NiGaBO4 in No. 63 was studied in r²SCAN+U, where its 44 component of the elastic stiffness tensor in Voigt notation equals 92.6 GPa, its 55 component of the elastic stiffness tensor in Voigt notation equals 61.7 GPa and its 66 component of the elastic stiffness tensor in Voigt notation equals 61.2 GPa.
Within r2SCAN, La2PtCu5 in No. 63 is found to have a DOS(EF) of 0.50 per eV per atom.